Task: estimate the HSE06 on r2SCAN geometries result for an O atom (bonded to 2 In, 1 Ga and 1 Zn; 2.88 Å from the defect) at interstitial H (charge -1; as H on metal; nearest metals Zn at 1.7 Å, In at 1.8 Å, In at 2.8 Å, Ga at 3.3 Å and Zn at 3.5 Å) in a-InGaZnO4 (cooling rate 3 K/ps) (remark: such values missed their lab check; a learned potential made the glass; usually not the lowest form at this charge; the sign means little, as η is near 1).
Answer: C_Q(¹⁷O) -2.63 MHz